Computed values

crystal; symmetry; system; method; remark; result
gas-phase reaction MoI5 → MoI4 + I; -; -; r²SCAN-D4//PBE0-D3(BJ); -; BDE at 298 K 69.5 kJ mol⁻¹
polar o-phase (Pca21) ZrO2 (110) film with 8 layers of metal ions and vacuum on both sides; -; polarization along c, fluorine substituted for oxygen 2:1 on both surfaces, 2 O replaced per surface per 37 Å² cell; r²SCAN+rVV10; not checked against measurements; "bulk-referenced out-of-plane strain between cation planes 1 and 2 (labeled from the surface, two-face average) 4.0 %; bulk-referenced out-of-plane strain between cation planes 2 and 3 (labeled from the surface, two-face average) -1.6 %; bulk-referenced out-of-plane strain between cation planes 3 and 4 (labeled from the surface, two-face average) 2.6 %; bulk-referenced out-of-plane strain between cation planes 4 and 5 (labeled from the surface, two-face average) -1.1 %"
cubic BN; -; hydrogen interstitial, charge +1, Cs symmetry, local vibrational mode: the 2nd highest of 2, a bend or wag of H across its bond to N; DFT-r2SCAN; -; harmonic wavenumber 1521 cm-1
(0001) face of 4H-SiC with each surface silicon capped by a single OH group; -; band of the antisymmetric deformation of CH3 bonded to Si (6 modes per cell) at the reacting site after the step O-H* + SiMe3(NMe2) → O-SiMe3* + HNMe2, cell covering 1.0 square nanometres; r²SCAN+rVV10; "an idealized termination; the product may have lower forms"; "mean harmonic wavenumber weighted by IR intensity 1459 cm-1; harmonic frequency with H replaced by D 1053 cm-1"
Ge-doped Mo(110) (one substitutional dopant, site 4.4 Å below the surface); -; -; rev-vdW-DF2; this method missed its lab check on pure metals; ΔE_sub (Ge from Ge(s), Mo to Mo(s)) 0.06 eV
the gas-phase dissociative electron attachment e⁻ + TiCpCl2 → TiCpCl⁻ + Cl; -; -; r²SCAN-D4//ωB97X-D3(BJ); "not checked against measurements; a ground state's spin is unsure"; thermochemical threshold at 0 K 3.86 eV
2H-WS2; -; magnesium interstitial; r²SCAN+rVV10; -; "Q_Bader(Mg), q = +2 1.70 e; Q_Bader(Mg), q = +1 1.66 e; Q_Bader(Mg), q = 0 1.63 e"
zinc-blende GaAs; F-43m, cubic; substitutional cobalt impurity at the gallium site; DD-RSH-CAM; -; "nearest-neighbor Co-As distance (charge state 0) 2.45 Å; displacement of Co from the lattice site in charge state 0 0.04 Å; nearest-neighbor Co-As distance (charge state -1) 2.46 Å; displacement of Co from the lattice site in charge state -1 0.04 Å"
monoclinic HfO2; -; substitutional tungsten impurity at the hafnium site, charge 0, spin 1, about C1 symmetry, nucleus: Hf with 7 O at 2.05 to 2.24 Å, 3.42 Å from the atom with the most spin; PBEsol on HSE06 geometries; -; net spin within the atom's Voronoi cell 0.008 electrons
adsorbed H2 on Ru(0001) with preadsorbed Cl at 6.9 atoms/nm²; -; 1.02 nm² of surface per periodic cell; optB88-vdW//rev-vdW-DF2; "the same calculation in rev-vdW-DF2 missed its lab check on clean surfaces; it may split as it lands; it binds differently on the clean surface"; ΔE_ads relative to the clean surface (positive = weaker adsorption) 0.37 eV
dissociation of cyclo[CH2CH2CH2CH2CHCH]* into cyclo[CH2CH2CH2CHCHCH]* and H* on the Si-terminated (112) surface of tetragonal WSi2; -; -; r²SCAN+rVV10//rev-vdW-DF2; not checked against measurements; reaction energy for separately adsorbed reactants and products -0.09 eV
perovskite SrTiO3; -; (001) film at -3% biaxial strain, space group I4cm, pseudocubic axes a ≤ b; PBEsol on r²SCAN+rVV10 geometries; not checked against measurements; "average a-axis dynamical effective charge of oxygen -3.22 e; site-averaged b-axis Born effective charge of oxygen -3.22 e; average Born effective charge of O along the c axis -2.77 e"
polar o-phase (Pca21) Hf0.5Zr0.5O2 (011) film with 3 layers of metal ions and vacuum on both sides; -; bulk polarization along c, layer-by-layer Hf/Zr ordering, no adsorbates, face labels follow the as-cut polarization; r²SCAN on r²SCAN+rVV10 geometries; "not checked against measurements; the film left that phase as it relaxed, and what it became depends on the search"; "surface excess energy per unit area relative to the parent crystal, averaged over both sides 1.488 J m⁻²; energy above the bulk monoclinic (P21/c) polymorph 1215.2 meV per cation; E_vac(P+ face) − E_vac(P− face) -1.42 eV"
a single N adatom on Fe(100); -; -; RPBE; -; "distance to the closest Fe atom at the energetically most favorable site 1.96 Å; height above the topmost atom of the clean surface at the most stable adsorption site 0.43 Å; Bader charge at the most stable site -1.30 e; abs(μ_spin) on the adatom (Hirshfeld, lowest site) 0.00 μ_B"
interstitial H in amorphous In-Zn-O with an In/Zn atomic ratio of 1/2; -; site average; DFT-HSE06; "a learned potential made the glass; not checked against measurements; leaves out levels buried in the valence band, so may be too shallow; some of its traps are shallow in r2SCAN, and may ionise in a larger cell"; filled Kohn-Sham defect level relative to the conduction band minimum (charge -1, as a hydroxyl beside two trapped electrons) -0.53 eV
Sn-substituted Pca2₁ Hf0.5Zr0.5O2, 6.25% of cation sites; -; 0 GPa, Hf15Zr15Sn2O64 quasirandom supercell, single configuration; r²SCAN+rVV10; -; "volume/cation 33.51 Å^3; ⟨δ_polar⟩ of the anions from fluorite sites 0.281 Å"